compound; symmetry; theory; result
Ga2Si2S5O; Cm; DFT (PBEsol); average electron effective mass 0.53 m_e
Mg3Nb2O8; C2/m; mBJ; "strong optical absorption onset E_onset at 10 μm⁻¹ 5.390 eV; optical reflectivity at a wavelength of 589 nm 9.732 %; refractive index at 589 nm 1.907; k at 589 nm 0.000; refractive index at 193 nm 2.042; k at 193 nm 1.048"